Computed values

Crystal; Space group; Theory; Remark; Transverse speed of sound in a polycrystal [km/s]; Elastic Debye temperature [K]
Nb4Cu8AlGa3; I4/mmm; PET-OMAD-S (machine-learned potential); -; 2.313; 324.0
Ta3C2N; Ama2; PET-MAD-S 1.6 (machine-learned potential); -; 3.312; 480.6
Mg2CdHgTe2Se2; P1; r2SCAN; -; 1.690; 180.2
Al6P5As; C2; PET-OMAD-S (machine-learned potential); -; 3.991; 481.1
Mg8Rh3Au; C2/m; PET-MAD-S 1.6 (machine-learned potential); -; 2.673; 344.2
Cd4FeOSe4; I-4; PBEsol; -; 1.627; 190.0
CsKTi2O12I2; C2; SevenNet-l3i5 (machine-learned potential); -; 2.273; 293.5
La3Pd3PtGa4; Imm2; PET-MAD-S 1.6 (machine-learned potential); -; 1.331; 161.3
Mn4PSbAs2; Cm; MACE-MPA-0 (machine-learned potential); -; 2.856; 375.9
Hf2Ta4SiGe3; Amm2; PET-MAD-S 1.6 (machine-learned potential); -; 2.623; 338.6
CaCu3SiGe3O12; R-3; HSE06; -; 4.983; 788.3
MgNi6As2P2; Amm2; MACE-MPA-0 (machine-learned potential); -; 2.434; 350.0
HfSc5Au8; Cmmm; PET-OMAD-S (machine-learned potential); -; 1.917; 240.5
CdZn2HgSe4; I-4; PET-OMat-S (machine-learned potential); -; 1.855; 206.8
Ti6AsPO; Cm; MACE-MPA-0 (machine-learned potential); -; 3.724; 512.6
Nb2MnFe2Al; Cmcm; PET-OMat-S (machine-learned potential); -; 3.356; 464.6
Ni2Cu3Ag3Al2; Pm; EAM (force field); -; 1.929; 265.8
Zn4In4Ga3Ge; P1; SevenNet-l3i5 (machine-learned potential); -; 1.083; 133.1
Pb2CN2Br2; C2/m; PBEsol; -; 1.474; 174.2
ScBi3Se6; P21/m; PBEsol; -; 1.352; 151.4
Lu8O8H5F3; R3m; SevenNet-l3i5 (machine-learned potential); -; 2.457; 356.2
Hg6Cd2SeS3Te4; Pm; Stillinger-Weber (force field); -; 1.569; 169.6
CdHg5Te6; P31m; PET-OMAD-S (machine-learned potential); -; 1.188; 122.5
Hf2TaMoGe2; Pmc21; MACE-MPA-0 (machine-learned potential); -; 2.731; 348.6
Mg5PdIn2; I4/mmm; PET-OMAD-S (machine-learned potential); -; 2.264; 278.0
AgCuGa2TeSe3; P1; r2SCAN; -; 2.034; 233.2
Mo2WMn6Si3; C2/m; r2SCAN; -; 4.030; 585.4
Fe3CoNi; R3m; PBEsol; not the ground state; 2.553; 387.1
Mg3Y2Lu2Co2; P2/m; PET-OMat-S (machine-learned potential); -; 2.065; 239.5
Hf2Te3Se5; Pm; r2SCAN; -; 2.040; 221.0
ZrAuCuNi3; R3m; SevenNet-0 (machine-learned potential); -; 2.190; 307.7
Nb6Ta3Mo2Ti; Immm; MACE-MPA-0 (machine-learned potential); -; 1.559; 202.9